{"compound": "wurtzite ZnO", "space_group": "P63mc", "system": "As on Zn's site, in its lowest form at each charge", "method": "DD-r2SCAN", "remark": "not checked against measurements", "V_rel (q = +1, EF = VBM) [Å^3]": 7.1, "defect relaxation volume in charge state +1 at EF = E_CBM [Å^3]": 9.5, "linear strain dependence of the formation energy under in-plane biaxial tension on (001), defect charge +1, Fermi level pinned at the valence band edge [meV/%]": 2, "strain derivative of the defect formation energy under uniaxial tension along [100], charge state +1, Fermi level at the VBM [meV/%]": 1}
{"compound": "β-silicon carbide", "system": "vacancy on the C sublattice paired with a P substitutional on Si (V_C–P_Si), global-minimum configuration found for each charge state", "method": "DD-r2SCAN", "remark": "not checked against measurements", "V_rel (q = +1, EF = VBM) [Å^3]": -2.1, "defect relaxation volume in charge state +1 at EF = E_CBM [Å^3]": -2.4, "linear strain dependence of the formation energy under in-plane biaxial tension on (001), defect charge +1, Fermi level pinned at the valence band edge [meV/%]": 41, "lowest slope of formation energy vs. tensile strain among defect orientations, uniaxial stress along [110], charge +1, Fermi level at the valence band maximum [meV/%]": -64, "strain coefficient of the formation energy (tension positive) for uniaxial loading along [110] with free lateral relaxation, most positive over orientations, charge +1, Fermi level at EV [meV/%]": 108}
{"compound": "bixbyite indium(III) oxide", "system": "B interstitial defect (B_i), most stable configuration on the diffusion path", "method": "DFT (PBEsol)", "remark": "a rival form or path lies close; not checked against measurements", "V_rel (q = +3, EF = VBM) [Å^3]": 16.6, "defect relaxation volume in charge state +3 at EF = E_CBM [Å^3]": 32.5}
{"compound": "aluminum nitride (AlN)", "system": "Y substitutional on Al (Y_Al), global-minimum configuration found for each charge state", "method": "HSEsol", "remark": "not checked against measurements", "V_rel (q = +1, EF = VBM) [Å^3]": 11.9, "defect relaxation volume in charge state +1 at EF = E_CBM [Å^3]": 18.7, "linear strain dependence of the formation energy under in-plane biaxial tension on (001), defect charge +1, Fermi level pinned at the valence band edge [meV/%]": -178, "lowest slope of formation energy vs. tensile strain among defect orientations, uniaxial stress along [100], charge +1, Fermi level at the valence band maximum [meV/%]": -68, "strain coefficient of the formation energy (tension positive) for uniaxial loading along [100] with free lateral relaxation, most positive over orientations, charge +1, Fermi level at EV [meV/%]": -53}
{"compound": "monoclinic zirconium dioxide", "system": "vacancy on the Zr sublattice (V_Zr), global-minimum configuration found for each charge state", "method": "HSE06 hybrid DFT", "remark": "not checked against measurements", "V_rel (q = -4, EF = VBM) [Å^3]": 7.7, "defect relaxation volume in charge state -4 at EF = E_CBM [Å^3]": 10.0, "linear strain dependence of the formation energy under in-plane biaxial tension on (001), defect charge -4, Fermi level pinned at the valence band edge [meV/%]": -328, "strain derivative of the defect formation energy under uniaxial tension along [100], charge state -4, Fermi level at the VBM [meV/%]": -181}
{"compound": "hexagonal lanthana", "system": "Sb interstitial defect (Sb_i), most stable configuration on the diffusion path", "method": "DFT (PBEsol)", "remark": "not checked against measurements", "V_rel (q = -1, EF = VBM) [Å^3]": 44.1, "defect relaxation volume in charge state -1 at EF = E_CBM [Å^3]": 43.8}
{"compound": "gallium(III) nitride (GaN)", "system": "vacancy on the N sublattice paired with a P substitutional on N (V_N–P_N), most stable configuration on the diffusion path", "method": "DD-r2SCAN", "remark": "a rival form or path lies close; not checked against measurements", "V_rel (q = +1, EF = VBM) [Å^3]": 12.9, "defect relaxation volume in charge state +1 at EF = E_CBM [Å^3]": 18.9}
{"compound": "InGaZnO4", "space_group": "P2/m", "system": "Si on Ga's site next to interstitial O, with its cations ordered, in its lowest form at each charge", "method": "HSE06 hybrid DFT", "remark": "the pair may not be bound; not checked against measurements", "V_rel (q = +2, EF = VBM) [Å^3]": 11.1, "defect relaxation volume in charge state +2 at EF = E_CBM [Å^3]": 18.5}
{"compound": "dinickel silicide (Ni2Si)", "space_group": "Pnma", "system": "O_i diffusion, highest saddle point on the [010] migration path, O adjacent to 1 Si and 2 Ni", "method": "r2SCAN meta-GGA", "remark": "rough, from a coarse k-mesh", "trace of the relaxation volume tensor [Å^3]": 10.7}
{"compound": "B2 RuAl", "space_group": "Pm-3m", "system": "Hf on Al's site", "method": "RPBE", "remark": "not checked against measurements", "trace of the relaxation volume tensor [Å^3]": 8.0, "rate of change of formation energy with (001) in-plane biaxial tensile strain [meV/%]": -103, "dE_f/dε (uniaxial stress ∥ [100], tensile ε > 0) [meV/%]": -35}
{"compound": "hafnium orthosilicate (HfSiO4)", "space_group": "I41/amd", "system": "Al interstitial defect (Al_i), most stable configuration on the diffusion path", "method": "HSE06 hybrid DFT", "remark": "not checked against measurements", "V_rel (q = +3, EF = VBM) [Å^3]": 9.0, "defect relaxation volume in charge state +3 at EF = E_CBM [Å^3]": 20.8}
{"compound": "monoclinic hafnia", "system": "Zr substitutional on Hf (Zr_Hf), global-minimum configuration found for each charge state", "method": "HSE06 hybrid DFT", "remark": "not checked against measurements", "defect relaxation volume for q = 0 [Å^3]": 0.3, "slope of the defect formation energy versus biaxial strain in the (001) plane (tensile positive) for charge state 0 [meV/%]": -10, "slope of defect formation energy vs. axial tensile strain, uniaxial stress in the [100] direction, q = 0 [meV/%]": -1}
{"compound": "ruthenium metal (Ru)", "space_group": "P63/mmc", "system": "substitutional Ni atom (Ni_Ru)", "method": "r2SCAN meta-GGA", "point-defect relaxation volume from a 216-site supercell calculation [Å^3]": -2.5, "minimum interatomic distance between the defect atom and Ru [Å]": 2.63, "Bader net charge of the nickel atom forming the defect [e]": 0.02}
{"compound": "silicon (Si)", "system": "Fe interstitial defect paired with a substitutional Al atom (Fe_i–Al_Si), global-minimum configuration found for each charge state", "method": "DD-r2SCAN", "defect relaxation volume for q = 0 [Å^3]": 8.4, "slope of the defect formation energy versus biaxial strain in the (001) plane (tensile positive) for charge state 0 [meV/%]": -66, "lowest slope of formation energy vs. tensile strain among defect orientations, uniaxial stress along [110], charge 0 [meV/%]": -43, "maximum ∂E_form/∂ε over orientations, uniaxial tension along [110] with lateral relaxation, charge state 0 [meV/%]": -19}
{"compound": "cubic diamond (carbon)", "system": "Mg interstitial defect (Mg_i), most stable configuration on the diffusion path", "method": "DFT (PBEsol)", "remark": "the same calculation in r2SCAN missed its lab check", "V_rel (q = +2, EF = VBM) [Å^3]": 14.4, "defect relaxation volume in charge state +2 at EF = E_CBM [Å^3]": 16.0}
{"compound": "beta-Si3N4", "space_group": "P63/m", "system": "interstitial Pt, in its lowest form at each charge", "method": "HSE06 hybrid DFT", "remark": "not checked against measurements", "V_rel (q = -2, EF = VBM) [Å^3]": 4.2, "defect relaxation volume in charge state -2 at EF = E_CBM [Å^3]": -0.3, "linear strain dependence of the formation energy under in-plane biaxial tension on (001), defect charge -2, Fermi level pinned at the valence band edge [meV/%]": -17, "strain derivative of the defect formation energy under uniaxial tension along [100], charge state -2, Fermi level at the VBM [meV/%]": -5}
{"compound": "B2 nickel monoaluminide", "space_group": "Pm-3m", "system": "In substitutional on Ni (In_Ni)", "method": "r2SCAN meta-GGA", "remark": "not checked against measurements", "trace of the relaxation volume tensor [Å^3]": 13.7, "rate of change of formation energy with (001) in-plane biaxial tensile strain [meV/%]": -109, "dE_f/dε (uniaxial stress ∥ [100], tensile ε > 0) [meV/%]": -33}
{"compound": "Al1 Zr3", "space_group": "Pm-3m", "system": "off-center Cl on the Al site", "method": "r2SCAN meta-GGA", "point-defect relaxation volume from a 216-site supercell calculation [Å^3]": 9.9, "minimum interatomic distance between the defect atom and Zr [Å]": 2.61, "displacement of the Cl defect atom from its site center [Å]": 1.06, "Bader net charge of the chlorine atom forming the defect [e]": -1.02}
{"compound": "aluminum (Al)", "system": "substitutional Zr atom (Zr_Al)", "method": "r2SCAN meta-GGA", "remark": "the same calculation in PBEsol missed its lab check", "trace of the relaxation volume tensor [Å^3]": 9.2, "rate of change of formation energy with (111) in-plane biaxial tensile strain [meV/%]": -63, "dE_f/dε (uniaxial stress ∥ [100], tensile ε > 0) [meV/%]": -18}
{"compound": "α-Al2O3", "space_group": "R-3c", "system": "C on Al's site next to C on Al's site, in its lowest form at each charge", "method": "HSE06 hybrid DFT", "remark": "not checked against measurements", "V_rel (q = +2, EF = VBM) [Å^3]": 2.9, "defect relaxation volume in charge state +2 at EF = E_CBM [Å^3]": 19.3, "linear strain dependence of the formation energy under in-plane biaxial tension on (001), defect charge +2, Fermi level pinned at the valence band edge [meV/%]": 316, "lowest slope of formation energy vs. tensile strain among defect orientations, uniaxial stress along [100], charge +2, Fermi level at the valence band maximum [meV/%]": 63, "strain coefficient of the formation energy (tension positive) for uniaxial loading along [100] with free lateral relaxation, most positive over orientations, charge +2, Fermi level at EV [meV/%]": 147}
{"compound": "alpha-quartz SiO2", "space_group": "P3221", "system": "interstitial H, in its lowest form at each charge", "method": "r2SCAN meta-GGA", "remark": "not checked against measurements", "V_rel (q = +1, EF = VBM) [Å^3]": -1.1, "defect relaxation volume in charge state +1 at EF = E_CBM [Å^3]": 13.9, "linear strain dependence of the formation energy under in-plane biaxial tension on (001), defect charge +1, Fermi level pinned at the valence band edge [meV/%]": 11, "lowest slope of formation energy vs. tensile strain among defect orientations, uniaxial stress along [100], charge +1, Fermi level at the valence band maximum [meV/%]": -8, "strain coefficient of the formation energy (tension positive) for uniaxial loading along [100] with free lateral relaxation, most positive over orientations, charge +1, Fermi level at EV [meV/%]": 11}
{"compound": "C54-titanium disilicide", "system": "Au substitutional on Ti (Au_Ti)", "method": "RPBE", "remark": "not checked against measurements", "trace of the relaxation volume tensor [Å^3]": 4.3, "rate of change of formation energy with (001) in-plane biaxial tensile strain [meV/%]": -63, "dE_f/dε (uniaxial stress ∥ [100], tensile ε > 0) [meV/%]": 1}
{"compound": "CaF2-type nickel disilicide", "system": "N substitutional on Si (N_Si)", "method": "RPBE", "remark": "not checked against measurements", "trace of the relaxation volume tensor [Å^3]": -8.1, "rate of change of formation energy with (001) in-plane biaxial tensile strain [meV/%]": 40, "dE_f/dε (uniaxial stress ∥ [100], tensile ε > 0) [meV/%]": 12}
{"compound": "anatase titania", "space_group": "I41/amd", "system": "N substitutional on O paired with a Mg substitutional on Ti (N_O–Mg_Ti), global-minimum configuration found for each charge state", "method": "r2SCAN meta-GGA", "remark": "not checked against measurements", "defect relaxation volume for q = 0 [Å^3]": 11.9}
{"compound": "β-gallium(III) oxide", "space_group": "C2/m", "system": "F substitutional on O paired with a C substitutional on O (F_O–C_O), global-minimum configuration found for each charge state", "method": "DD-r2SCAN", "remark": "not checked against measurements", "V_rel (q = -1, EF = VBM) [Å^3]": 11.9, "defect relaxation volume in charge state -1 at EF = E_CBM [Å^3]": 4.7, "linear strain dependence of the formation energy under in-plane biaxial tension on (001), defect charge -1, Fermi level pinned at the valence band edge [meV/%]": -244, "strain derivative of the defect formation energy under uniaxial tension along [100], charge state -1, Fermi level at the VBM [meV/%]": -71}
{"compound": "α-MoSi2", "space_group": "I4/mmm", "system": "Ru on Mo's site", "method": "RPBE", "remark": "not checked against measurements", "trace of the relaxation volume tensor [Å^3]": -1.7, "rate of change of formation energy with (001) in-plane biaxial tensile strain [meV/%]": -2, "dE_f/dε (uniaxial stress ∥ [100], tensile ε > 0) [meV/%]": -1}
{"compound": "ordered Hf0.5Zr0.5O2", "space_group": "Pc", "system": "H interstitial defect paired with a Mg substitutional on Hf (H_i–Mg_Hf), chemically ordered alloy, most stable configuration at every charge state", "method": "DD-r2SCAN", "remark": "the pair may not be bound; not checked against measurements", "V_rel (q = -3, EF = VBM) [Å^3]": 6.4, "defect relaxation volume in charge state -3 at EF = E_CBM [Å^3]": -0.1, "linear strain dependence of the formation energy under in-plane biaxial tension on (001), defect charge -3, Fermi level pinned at the valence band edge [meV/%]": -43, "strain derivative of the defect formation energy under uniaxial tension along [100], charge state -3, Fermi level at the VBM [meV/%]": 70}
{"compound": "molybdenum (Mo)", "space_group": "Im-3m", "system": "substitutional Sb atom (Sb_Mo)", "method": "r2SCAN meta-GGA", "point-defect relaxation volume from a 216-site supercell calculation [Å^3]": 3.9, "minimum interatomic distance between the defect atom and Mo [Å]": 2.80, "Bader net charge of the antimony atom forming the defect [e]": -0.50}
{"compound": "hcp cobalt", "system": "substitutional Ag atom (Ag_Co)", "method": "DFT (PBEsol)", "remark": "the same calculation in RPBE missed its lab check", "trace of the relaxation volume tensor [Å^3]": 6.3, "rate of change of formation energy with (001) in-plane biaxial tensile strain [meV/%]": -142, "dE_f/dε (uniaxial stress ∥ [100], tensile ε > 0) [meV/%]": -42}